Computed values

Formula & Method & Remark & Result \\
\hline
CH-substituted 1T-PtS2 single layer, CH on the S sublattice, free-standing & DFT-HSE06 & a hybrid suits the metal reservoir poorly; not checked against measurements & formation energy when neutral (from graphite, H2 gas and α-S) 3.15 eV \\
OH on S's site in free-standing monolayer PdS2 (pentagonal) & DFT-HSE06 & a hybrid suits the metal reservoir poorly; a lower bound, as the guest's own compounds aren't counted; not checked against measurements & formation energy of the defect in its neutral state, S-rich, with O from O2 gas and H from H2 gas -0.03 eV; formation energy of the defect in its neutral state, Pd-rich, with O from O2 gas and H from H2 gas -0.67 eV \\
Ti on W's site in free-standing monolayer WSe2 (2H) under 2% biaxial tension & DFT-HSE06 & a lower bound, as the guest's own compounds aren't counted; not checked against measurements & W-rich formation energy for charge state q = 0, with titanium supplied from its hcp metal -0.92 eV; Se-rich formation energy for charge state q = 0, with titanium supplied from its hcp metal -2.83 eV \\
As on Mo's site in free-standing monolayer 2H-MoS2 & rev-vdW-DF2 & not checked against measurements & formation energy when neutral (from solid As and bcc Mo) 5.53 eV \\
Zr on Mo's site beside an adatom of H in free-standing monolayer 2H-MoSe2 & r2SCAN+rVV10 & the same atoms are lower as another defect; a lower bound, as the guest's own compounds aren't counted; not checked against measurements & neutral defect formation energy under Mo-rich conditions, with Zr referenced to hcp Zr and H to H2 gas -0.37 eV; neutral defect formation energy under Se-rich conditions, with Zr referenced to hcp Zr and H to H2 gas -2.41 eV \\
Cd_BV_N centre in freestanding single-layer hexagonal BN & r2SCAN+rVV10 & depends on the cell's size; not checked against measurements & formation energy when neutral (from hcp Cd, α-B and N2 gas) 9.46 eV \\
free-standing single layer of 1T-SnSe2 with one adsorbed potassium atom & r2SCAN+rVV10 & depends on the cell's size; not checked against measurements & zero-charge defect formation energy, bcc potassium metal reservoir -2.09 eV \\
F_S + V_S (same atomic plane) in a free-standing 2H-WS2 ML & DFT-HSE06 & not checked against measurements & neutral-defect formation energy versus F2(g) and α-S 2.98 eV \\
adatom of K on free-standing pentagonal monolayer PdSe2 & rev-vdW-DF2 & not checked against measurements & zero-charge defect formation energy, bcc potassium metal reservoir -1.07 eV \\